Calculated properties

PBEsol run on Pb3Sn3SeTe5 in P2/m, Bi substituting for Pb (next to 6 Te), 1 in 6 finished: ΔE_sub = 0.8 eV
LDA run on La2Cl5At in Pm, neutral missing Cl atom (v(Cl)) (site 5 of 5), 32-atom cell finished: total spin moment per cell = 1 μ_B, largest local magnetic moment (spin contribution) = 0.371 μ_B
HSE06 run on (110) Pd2ZnIn surface in Fm-3m, 4.4 Å film finished: theoretical VBM–CBM gap = 0.0 eV
HSE06 run on Co2Ga2Sn in P-3m1, (0001) surface, 4.9 Å film (remark: doubtful: it includes the strain energy of another functional's geometry) finished: specific surface energy = 1.5 J m⁻²
HSE06 run on Mg2Y3Au3Zn in Cm finished: electronic density of states near the Fermi level (within about 0.4 eV) = 0.607 states/eV per atom
HSE06 run on (001) A15 Mo surface, 3.1 Å film (remark: doubtful: it includes the strain energy of another functional's geometry) finished: specific surface energy = 3.1 J m⁻²; vs expt.: Mo (Im-3m): mean surface energy 1.96 J/m² (solid at melting point)
r2SCAN run on Ag3Te in P63/mmc, (0001) surface, 4.7 Å film finished: ionization potential (IP) = 4.2 eV
rev-vdW-DF2 run on Zr5P2Se4 in C2/m, Hf atom occupying a Zr lattice site (Hf(Zr)) (site 1 of 3), 1 in 15 finished: electronic density of states near the Fermi level (within about 0.4 eV) = 0.344 states/eV per atom
MS1 run on Be3HgZn2Te6 in P3m1, Cl substituting for Te (next to 3 Be and 1 Zn), 1 in 18 (remark: doubtful: it includes the strain energy of another functional's geometry) finished: ΔE_sub = 1.1 eV
PBEsol+D3(BJ) run on KAgF4 in I4/mcm, neutral missing K atom (v(K)), 24-atom cell, from the pure elements (remark: doubtful: it includes the strain energy of another functional's geometry) finished: formation energy E_f = 7.2 eV
PET-OMat-S (machine-learned potential) run on HfZr3Sb2P2 in P3m1 (remark: without LO-TO splitting) finished: highest Γ-point phonon frequency = 367 cm⁻¹
PBEsol run on CuP2 in P2_1/c finished: theoretical direct gap Eg,dir = 0.796 eV
r2SCAN run on Nb2CuSn in P4/mmm, neutral missing Nb atom (v(Nb)), 32-atom cell finished: average outward displacement of the defect's nearest neighbors = -0.032 Å, maximum host-atom displacement = 0.083 Å
r2SCAN run on Ta in P63/mmc, (0001) surface, 9.3 Å film finished: mean nearest-neighbour (NN) spacing = 2.759 Å, z_max − z_min of the slab's atomic positions = 8.693 Å, minimum interatomic distance = 2.674 Å
PBEsol run on V4Pd in Fmmm finished: electronic density of states near the Fermi level (within about 0.2 eV) = 1.208 states/eV per atom, G_Hill = 51.20 GPa, aggregate Young's modulus Y (VRH) = 141.8 GPa, VRH Poisson's ratio = 0.385, aggregate compressional wave velocity VP = 5.937 km/s, speed of sound (shear waves, polycrystal) = 2.568 km/s
rev-vdW-DF2 run on BeCd2SeTe2 in I-4m2, (100) surface, 10.6 Å film finished: theoretical direct gap Eg,dir = 1.180 eV